{"compound": "CsLuS2", "space_group": "#194", "system": "neutral lutetium vacancy, 32-atom host supercell", "method": "hybrid DFT (HSE06)", "calculated ε(lowest unoccupied) − ε(highest occupied) [eV]": 0.000}
{"compound": "SnGeSTe", "space_group": "R3m", "system": "In substituting for Ge, 1 in 7", "method": "DFT-LDA", "calculated ε(lowest unoccupied) − ε(highest occupied) [eV]": 0.000}
{"compound": "ordered W0.5Mo0.5SSe", "space_group": "#156", "system": "neutral molybdenum antisite on the selenium site (next to 3 Mo), -1.5% biaxial strain in the (0001) plane, 24-atom supercell", "method": "DFT (r2SCAN)", "calculated ε(lowest unoccupied) − ε(highest occupied) [eV]": 0.000}
{"compound": "WMoSe2Te2", "space_group": "P3m1", "system": "As substituting for Se (next to 3 W), 12.5% As", "method": "DFT-LDA", "calculated ε(lowest unoccupied) − ε(highest occupied) [eV]": 0.000}
{"compound": "YScAuGa", "space_group": "#215", "system": "titanium substitutional on yttrium, site fraction 1/8", "method": "DFT (PBE)", "calculated ε(lowest unoccupied) − ε(highest occupied) [eV]": 0.000}
{"compound": "Mo4S4SeTe3", "space_group": "Cm", "method": "optB88-vdW", "calculated ε(lowest unoccupied) − ε(highest occupied) [eV]": 0.175}
{"compound": "YSc2Al3N6", "space_group": "#8", "system": "neutral nitrogen vacancy (site 1 of 6), 24-atom host supercell", "method": "hybrid DFT (HSE06)", "calculated ε(lowest unoccupied) − ε(highest occupied) [eV]": 0.000}
{"compound": "ordered SnS1.5Se0.5", "space_group": "#46", "system": "neutral selenium self-interstitial, 24-atom host supercell", "method": "WC", "calculated ε(lowest unoccupied) − ε(highest occupied) [eV]": 0.090}
{"compound": "In6AlAs7", "space_group": "I-4m2", "system": "neutral As vacancy (site 2 of 4), 28-atom cell", "method": "DFT (PBE)", "calculated ε(lowest unoccupied) − ε(highest occupied) [eV]": 0.000}
{"compound": "PtPdTe4", "space_group": "#14", "system": "neutral platinum vacancy, 24-atom host supercell", "method": "hybrid DFT (HSE06)", "calculated ε(lowest unoccupied) − ε(highest occupied) [eV]": 0.000}
{"compound": "Mg2Si", "space_group": "Fm-3m", "system": "neutral Cu interstitial, 24-atom cell", "method": "DFT (r2SCAN)", "calculated ε(lowest unoccupied) − ε(highest occupied) [eV]": 0.000}
{"compound": "ordered Hf0.75Zr0.25Se2", "space_group": "#10", "system": "neutral hafnium vacancy (site 1 of 3), 24-atom host supercell", "method": "DFT-LDA", "calculated ε(lowest unoccupied) − ε(highest occupied) [eV]": 0.000}
{"compound": "ordered In0.5Ga0.5As", "space_group": "#8", "system": "sulfur substitutional on arsenic (site 6 of 6), doped with 16.7% sulfur", "method": "DFT (PBE)", "calculated ε(lowest unoccupied) − ε(highest occupied) [eV]": 0.000}
{"compound": "ordered PbTe0.5S0.5", "space_group": "#123", "system": "iodine substitutional on tellurium, site fraction 1/8", "method": "DFT (PBE)", "calculated ε(lowest unoccupied) − ε(highest occupied) [eV]": 0.000}
{"compound": "Ta2NbN3", "space_group": "#155", "system": "neutral nitrogen vacancy, 24-atom host supercell", "method": "DFT (PBE)", "calculated ε(lowest unoccupied) − ε(highest occupied) [eV]": 0.000}
{"compound": "4H-SnS2", "space_group": "P63mc", "system": "P substituting for S (site 2 of 2), 1 in 16", "method": "HSEsol", "calculated ε(lowest unoccupied) − ε(highest occupied) [eV]": 0.422, "maximum local spin moment [Bohr magnetons]": 0.279}